{"compound": "cubic Pd1 Sb1 Ti6", "space_group": "Pm-3, #200", "method": "PBEsol", "average DOS within approximately ±0.4 eV of the Fermi level [states/eV per atom]": 1.144, "modulus of rigidity (Hill average) [GPa]": 64.56, "VRH Young's modulus [GPa]": 167.5, "elastic constant C11 [GPa]": 237.4, "elastic constant C12 [GPa]": 87.71, "elastic constant C44 [GPa]": 58.48}
{"compound": "stannite Cu2ZnGeS4", "space_group": "I-42m", "system": "Nb substituting for Ge, 1 in 5", "method": "LDA", "net spin magnetisation per cell [μ_B]": 0.926, "max. atomic spin moment ms [μ_B]": 0.610}
{"compound": "Ti4In2C", "space_group": "I41/amd", "system": "(001) surface, 19.1 Å film", "method": "LDA", "remark": "doubtful: it includes the strain energy of another functional's geometry", "surface energy σ [J/m2]": 1.37}
{"compound": "rhombohedral elemental antimony", "space_group": "R-3m, #166", "system": "substitutional Y dopant, 1.85% Y substitution", "method": "r2SCAN", "average DOS within approximately ±0.4 eV of the Fermi level [states/eV per atom]": 0.157}
{"compound": "tetragonal Hf1 Pt8", "space_group": "I4/mmm, #139", "system": "neutral O interstitial, 27-atom supercell", "method": "BLYP", "average DOS within approximately ±0.4 eV of the Fermi level [states/eV per atom]": 0.882}
{"compound": "rock-salt cadmium(II) oxide (001)", "system": "21.2 Å thin film", "method": "PBEsol", "remark": "doubtful: two programs disagree under PBEsol", "absorptance of the freestanding film at 589 nm [%]": 6.741}
{"compound": "orthorhombic Al8 As6 P1 Sb1", "space_group": "Pmm2, #25", "system": "P-site Sn, 1 out of 4", "method": "MACE-MPA-0 (machine-learned potential)", "substitutional energy [eV]": 1.90}
{"compound": "rhombohedral C2 Ta3", "space_group": "R-3m, #166", "system": "Ta-site Sc (6-fold site), 1 out of 21", "method": "r2SCAN", "average DOS within approximately ±0.4 eV of the Fermi level [states/eV per atom]": 0.286}